## Ba₃SrSb₄O₁₄ [Amm2, No. 38]
r2SCAN meta-GGA results
remark: doubtful: the cell and its end members may not have kept one structure
alloy formation enthalpy from the Cmcm parent compounds Sr₂Sb₂O₇ and Ba₂Sb₂O₇: 4.569 meV/atom

## BaSr3Sb4O14 [Amm2]
MACE-MPA-0 (machine-learned potential) results
remark: doubtful: the cell and its end members may not have kept one structure
alloy formation enthalpy from the Cmcm parent compounds Sr₂Sb₂O₇ and Ba₂Sb₂O₇: 6.216 meV/atom